DFT results

| compound | symmetry | system | theory | volume per atom [Å^3/atom] |
|---|---|---|---|---|
| SrAlF₆ | #225 | biaxial ε_∥ = +3.6%, (001) plane | PBEsol+D3(BJ) | 20 |
| Rh₂CuAl | #225 | - | LDA | 13 |
| HfTi₃Sn₂C₆ | #156 | - | PBEsol | 14 |
| CaYAgTe₃ | #63 | - | r2SCAN+SOC | 30 |
| Ag₃Cu | #139 | - | r²SCAN | 16 |
| TiPdCuAu | #119 | - | SevenNet-0 (machine-learned potential) | 15 |
| KLuSe₂ | #164 | biaxial ε_∥ = +1%, (10-10) plane | PET-MAD-S 1.6 (machine-learned potential) | 29 |
| GaAl₂Te₃ | #12 | - | r2SCAN+D3(BJ) | 31 |
| BiP₃S₆ | #11 | - | r2SCAN+D3(BJ) | 22 |
| Zn₂C₃ | #12 | - | HSE06 | 12 |
| BaBi₂O₄ | #166 | - | r2SCAN+rVV10 | 18 |
| Ba₂SnPbO₆ | #12 | - | LDA | 15 |